[LDA (VWN)] VCo3Al2 [#123]: theoretical Eg = 0.00 eV